- Mo (molybdenum) in #229, pair of Ru atoms, each substituting for Mo,, 108-site supercell: PBEsol on rescaled r2SCAN geometries (remark: not checked against measurements; only an order of magnitude, with no vibrational entropy) log10 of the equilibrium pairing constant (the pairs' concentration over the product of the lone atoms', all per host atom, in dilute solution at 100 °C) 2.1, log10 of the equilibrium pairing constant (the pairs' concentration over the product of the lone atoms', all per host atom, in dilute solution at 400 °C) 1.5